First-principles data

Crystal & Symmetry & Method & Remark & Energy of mixing from AgGaS2 and AgGaTe2 in the I-42d structure [meV/atom] \\
\hline
Ag2Ga2Te3S & C2 & B1WC & doubtful: it includes the strain energy of another functional's geometry & 20.87 \\